1. monoclinic La2ScAlO6 in P21/c, monoclinic: DFT (r2SCAN) r2SCAN band gap without spin-orbit coupling 4.83 eV
2. BaBiAs2 in C2/m: r2SCAN+rVV10 shear modulus of elasticity 22.3 GPa, Young's modulus 55.5 GPa, transverse contraction ratio 0.25, mass density 6.75 g/cc, bulk modulus −V(∂P/∂V) 36.3 GPa, universal elastic anisotropy index 0.62
3. monoclinic BaMg3In2 in C2/m, monoclinic: DFT (r2SCAN) shortest In–In bond length 2.83 Å, Mg–In nearest-neighbor distance 2.91 Å, Ba–In nearest-neighbor distance 3.68 Å
4. Y2PtSi3 in P6/mmm: DFT (r2SCAN) electron occupation of the 4d subshell per yttrium atom 2.1, DOS-weighted average of E − E_F over occupied Y 4d states -2.83 eV, electron occupation of the 5d subshell per platinum atom 9.0, DOS-weighted average of E − E_F over occupied Pt 5d states -4.31 eV, electron occupation of the 3p subshell per silicon atom 3.0, DOS-weighted average of E − E_F over occupied Si 3p states -3.90 eV
5. V2I3Br3 in Pm: hybrid DFT (HSE06) maximum absolute site-projected moment within V spheres 1.84 μB
6. tetragonal LaNi4B4 in P42/n, tetragonal: DFT (r2SCAN) stiffness coefficient c11 295 GPa, stiffness coefficient c12 129 GPa, stiffness coefficient c13 150 GPa, stiffness coefficient c33 286 GPa, stiffness coefficient c44 84.5 GPa, stiffness coefficient c66 89.5 GPa
7. triclinic KCu2TcCl8 in P-1, triclinic: r2SCAN+U+rVV10 electron occupation of the 3p subshell per chlorine atom 5.5, occupied Cl 3p band center relative to the valence band maximum -2.90 eV
8. Sc10C3Bi4 in I4/mmm: DFT (r2SCAN) average Bader charge of Sc 1.48 e, average Bader charge of C -2.40 e, average Bader charge of Bi -1.91 e
9. monoclinic Cs3RbTc2O8 in C2/m, monoclinic: DFT (r2SCAN) theoretical smallest valence-to-conduction band separation at the same k-point 0.17 eV
10. tetragonal Ca2AuIn in P4/mmm, tetragonal: DFT (r2SCAN) imaginary part of the interband dielectric function at 0.5 eV 79, imaginary part of the interband dielectric function at 0.75 eV 46, imaginary part of the interband dielectric function at 1 eV 23, imaginary part of the interband dielectric function at 1.25 eV 11, imaginary part of the interband dielectric function at 1.5 eV 8.2, imaginary part of the interband dielectric function at 2 eV 5.8
11. tetragonal Th2Cu4GaSi3 in P-4m2, tetragonal: DFT (r2SCAN) CIE L* 78, CIELAB a* (+ red, − green) -2, b* value 2, C* value in CIELAB color space 3
12. orthorhombic Sc3Ag4Ge2Si2 in Immm, orthorhombic: DFT (r2SCAN) electron occupation of the 4p subshell per germanium atom 3.3, DOS-weighted average of E − E_F over occupied Ge 4p states -3.10 eV, electron occupation of the 3p subshell per silicon atom 3.5, DOS-weighted average of E − E_F over occupied Si 3p states -3.38 eV
13. tetragonal Ba2Pt4Ga3Si in P-4m2, tetragonal: DFT (r2SCAN) real dielectric function ε_1(633 nm) -9.5, optical dielectric constant (imaginary part, 633 nm) 15
14. rhombohedral K7PbBi2B15O30 in R32, rhombohedral: DFT (r2SCAN) ⟨V_Bader⟩(K) 21.0 Å^3, ⟨V_Bader⟩(Pb) 24.4 Å^3, ⟨V_Bader⟩(Bi) 18.6 Å^3, ⟨V_Bader⟩(B) 1.7 Å^3, ⟨V_Bader⟩(O) 17.5 Å^3
15. Rb2PbI2Br2 in I4/mmm: hybrid DFT (HSE06) theoretical smallest valence-to-conduction band separation at the same k-point 2.63 eV, theoretical SOC-corrected band gap 1.75 eV, theoretical min. direct gap (incl. SOC) 1.75 eV
16. monoclinic Cs3GeS3 in C2/m, monoclinic: r2SCAN+rVV10 Ge–S nearest-neighbor distance 2.24 Å, Cs–S nearest-neighbor distance 3.44 Å